Computed values

| crystal | case | method | remark | result |
|---|---|---|---|---|
| the reaction AlCpI2* → AlCpI* + I* on Al-terminated Ni2Al3(10-11) | - | RPBE//rev-vdW-DF2 | this method puts whole depositions too far uphill; an adsorbate's ring lies on the surface, and has nearly left its metal | surface reaction energy ΔE, each adsorbate in its own cell -0.41 eV |
| decomposition of surface-bound CF2O to surface-bound CFO and fluorine adatom on Ir(100) | - | rev-vdW-DF2 | not checked against measurements | surface reaction energy ΔE, each adsorbate in its own cell -0.86 eV |
| Si2H6* → SiH3SiH2* + H* step on ruthenium(10-15) carrying 2.4 preadsorbed N,N'-dimethylacetamidinate (Me-amd) ligands per nm² | 1.69 nm² cell, Me-amd: N,N'-dimethylacetamidinate | rev-vdW-DF2 | not checked against measurements; an adsorbate has partly split; an adsorbed state may be short-lived; it may split as it lands | surface reaction energy ΔE, each adsorbate in its own cell -0.53 eV |
| non-crystalline Si3N4 with surface concentrations [NH2] = 4.3 nm⁻² and [NH] = 4.3 nm⁻² | etch step (*N)2SiF2 + HF(g) + H2O(g) → (*N)SiF3 + *NH + H2O(g) (HF breaking the Si-N back bond, with H2O as the proton's relay; once the site has reacted with 1 HF), at the Si atom initially bonded to two F (1.59, 1.60 Å) and two N (1.71, 1.73 Å), 1.71 Å bond cleaved, 1.16 nm² surface cell | rev-vdW-DF2//r2SCAN+rVV10 | not checked against measurements; one patch of a glass that a learned potential made; one site of one small amorphous model; the surface is metastable, as it has a lower form | net energy change from separated reactants to separated products at the best site located -1.33 eV |
| Cu(110) clean surface | reaction SiH2Cl2 → SiH2Cl* + Cl* (dissociative adsorption), slab model with a 1.08 nm² lateral cell | RPBE//r2SCAN+rVV10 | not checked against measurements; other bonds change too | energy of the product relative to the separated reactants -0.58 eV |
| step from cyclo[C(CHCH)CH(O)CHCHCH]* and O* (initial state) to cyclo[C(CHC)CH(O)CHCHCH]* and OH* (final state) on the Rh(100) facet | - | rev-vdW-DF2 | not checked against measurements | surface reaction energy ΔE, each adsorbate in its own cell -0.05 eV |
| AlI3* + CuI* → AlI4* + Cu* over Al/Cu-terminated η2-CuAl(001), axes labelled so that b < c < a | - | optB88-vdW//rev-vdW-DF2 | this method puts whole depositions too far uphill | surface reaction energy ΔE, each adsorbate in its own cell 0.34 eV |
| α-cristobalite SiO2(101) with 4.9 single silanols per nm² | reaction O-W(NtBu)2(NMe2)* + NH2 → O-W(NtBu)2(NMeCH2)* + NH3 (hydrogen abstraction by a radical; following O-H* + W(NtBu)2(NMe2)2 → O-W(NtBu)2(NMe2)* + HNMe2; the grafted W is bonded to one O of the surface), 1.63 nm² cell | RPBE//r2SCAN+rVV10 | not checked against measurements | ΔE_rxn (separated reactants → separated products) -0.92 eV; energy change on going from infinitely separated reactants to surface-bound products, before any desorb -0.79 eV; desorption energy E_des of the gaseous product -0.13 eV |